* Ga5As4Sb (space group Cm), +3% uniaxial strain along [010]: PET-OMat-S (machine-learned potential) total energy per atom referenced to zero strain 6.019 meV per atom, stress along the uniaxial loading direction (positive for tension) 2.545 GPa
* Ta2NbMoC4 (space group C2/m), +0.75% biaxial strain in the (100) plane: MACE-MPA-0 (machine-learned potential) total energy per atom referenced to zero strain 2.261 meV per atom, ⟨σ∥⟩ (tension positive) 4.292 GPa
* Al-W-Mo compound AlW₂Mo₃ (space group Pm), +1% biaxial strain parallel to (100): PET-MAD-S 1.6 (machine-learned potential) total energy per atom referenced to zero strain 3.904 meV per atom, ⟨σ∥⟩ (tension positive) 3.993 GPa
* Mo₂Se₃Te (space group P3m1), [112̄0] axis strained uniaxially by +2.4%: PBE+D3(BJ) total energy per atom referenced to zero strain 5.456 meV per atom, stress along the uniaxial loading direction (positive for tension) 3.496 GPa